At the transition-state theory on rev-vdW-DF2//r2SCAN+rVV10 level, tris(methylcyclopentadienyl)yttrium adsorbed on a full inhibitor layer of (dimethylamino)trimethylsilane (bound by SiMe3(NMe2) + H* → SiC3H9* + C2H7N; 2.5 per nm²), less one molecule per cell, on amorphous HfO2 with 6.7 OH/nm² (cell footprint 1.19 nm², gas pressure set to 10 Pa) (remark: not checked against measurements; one patch of a glass that a learned potential made; with estimated vibrations) shows a base-10 logarithm of the equilibrium fractional coverage of the intact adsorbate at 250 °C, without reactions of -6.8.
According to transition-state theory on r2SCAN+rVV10, GaCl3 adsorbed on a full inhibitor layer of (dimethylamino)trimethylsilane (bound by SiMe3(NMe2) + H* → SiC3H9* + C2H7N; 2.8 per nm²), less one molecule per cell, on amorphous SiO2 with 4.1 OH/nm² (cell footprint 1.45 nm², gas pressure set to 10 Pa) (remark: not checked against measurements; one patch of a glass that a learned potential made; the slab has a lower form; with estimated vibrations) has a base-10 logarithm of the equilibrium fractional coverage of the intact adsorbate at 250 °C, without reactions of -2.9.
At the transition-state theory on r2SCAN+rVV10 level, bis(ethylcyclopentadienyl)ruthenium adsorbed on a full inhibitor layer of CF3C2H4SH (bound by CF3C2H4SH → C3H4SF3* + ½ H2; 5.7 per nm²), less one molecule per cell, on bare Ru(0001) slab (cell footprint 1.57 nm², gas pressure set to 10 Pa) (remark: not checked against measurements; the reference layer relaxed to a lower form; with estimated vibrations) shows a base-10 logarithm of the equilibrium fractional coverage of the intact adsorbate at 250 °C, without reactions of -7.6.
At the transition-state theory on optB88-vdW//r2SCAN+rVV10 level, tris(methylcyclopentadienyl)yttrium adsorbed on a full inhibitor layer of aniline (bound by aniline → C6H6N* + ½ H2; 2.7 per nm²), less one molecule per cell, on bare W(110) slab (cell footprint 1.48 nm², gas pressure set to 10 Pa) (remark: not checked against measurements; with estimated vibrations) shows a base-10 logarithm of the equilibrium fractional coverage of the intact adsorbate at 250 °C, without reactions of -0.6.
According to transition-state theory on rev-vdW-DF2//r2SCAN+rVV10, triethylaluminium adsorbed on a full inhibitor layer of butanethiol (bound by BuSH → C4H9S* + ½ H2; 6.1 per nm²) on bare Cu(111) slab (cell footprint 1.48 nm², gas pressure set to 10 Pa) (remark: not checked against measurements; with estimated vibrations) has a base-10 logarithm of the equilibrium fractional coverage of the intact adsorbate at 250 °C, without reactions of -9.8.
According to transition-state theory on rev-vdW-DF2//r2SCAN+rVV10, diethylzinc adsorbed on a full inhibitor layer of butanethiol (bound by BuSH → C4H9S* + ½ H2; 5.6 per nm²), less one molecule per cell, on bare TiN(100) slab (cell footprint 1.78 nm², gas pressure set to 10 Pa) (remark: not checked against measurements; the reference layer relaxed to a lower form; with estimated vibrations) has a base-10 logarithm of the equilibrium fractional coverage of the intact adsorbate at 250 °C, without reactions of -9.6.